Computed values

compound	symmetry	functional	net magnetic moment [μB per atom]
cubic Ti2MnRh	Fm-3m, cubic	r²SCAN	0.00